Compound & System & Method & Remark & Cs magnetic moment (Hirshfeld) [Bohr magnetons] & net spin magnetization [Bohr magnetons] \\
\hline
single Cs atom on suspended 1H-MoS2 monolayer with a 21.8° 5-7 tilt grain boundary having S-S bonds & adsorbed state, relaxed & r2SCAN+rVV10 & the spin state depends on the k-mesh & 0.00 & 3 \\